Simulation summary

PBEsol+DMFT predicts that MgCo2BiO6 (R3) (at 4 GPa) has a largest lasting magnetic moment of any d shell in the paramagnetic regime of 0.285 μB, a maximum instantaneous local moment of a d shell of 1.304 μB and a quasiparticle mass enhancement of 1.324.
PBEsol+D3(BJ) predicts that monoclinic Be3Pb3S2Se4 (Cm) (uniaxial strain ∥ [010]: +0.75%) has a volume per atom of 23.1 A^3/atom.
MS-PBEl predicts that tetragonal In2Se4SnZn (I-42m) has a formation enthalpy of -0.33 eV/atom.
DFT-HSE06 gives monoclinic Mg2N3Ta (C2/c) a volume per atom of 12.2 A^3/atom.
DFT-PBEsol gives tetragonal Cu2MgN4W (I-42m) (uniaxial strain ∥ [100]: +1.5%) an average DOS within approximately ±0.2 eV of the Fermi level of 0.697 states/eV per atom, an elastic strain energy of 0.671 meV per atom and a tension-positive uniaxial stress of 1.228 GPa.
DFT-HSE06 gives tetragonal Pd2W3 (I4/mmm) (biaxially strained by +1% in the (110) plane) a theoretical bandgap of 0.00 eV.
MACE-MPA-0 (machine-learned potential) predicts that monoclinic AlLu4NO8Si (P21/c) has a lowest zone-center optical phonon frequency (negative if imaginary) of 53.84 cm⁻¹.
DFT-PBEsol gives tetragonal AlGaOSc6 (I-4m2) a volume per atom of 18.3 A^3/atom.
DFT-PBEsol predicts that monoclinic Ba3Cu6Ge2Si (C2/c) has a formation enthalpy of -0.27 eV/atom.
DFT-PBEsol predicts that ZrIrAs (P42/mmc) has a volume per atom of 19.3 A^3/atom.
DFT-PBEsol gives tetragonal AgBaNaS4Sn (I-4) a formation enthalpy of -1.00 eV/atom.
DFT-r2SCAN predicts that monoclinic IN3Pb (P21/m) has a density ρ of 6.016 g/cm³, an average nearest-neighbour interatomic distance of 1.892 Å, a lattice parameter a of 5.824 Å, a b-axis length of 4.596 Å, a c-axis length of 8.008 Å and a conventional unit cell angle β of 104.4 deg.